According to r2SCAN meta-GGA, a Zn atom (bonded to 5 O; 3.62 Å from the defect) at an O vacancy holding one H (charge +1; as H on metal; the missing O was bonded to 2 In and 1 Zn; nearest metals In at 2.1 Å, In at 2.1 Å, Zn at 2.3 Å, Ga at 2.9 Å and Zn at 3.1 Å) in amorphous InGaZnO₄ (a-InGaZnO₄) (remark: such values missed their lab check; a learned potential made the glass; the structure isn't a minimum in HSE06) has a ⁶⁷Zn quadrupolar coupling constant C_Q of -15.1 MHz and a η (EFG) of 0.42.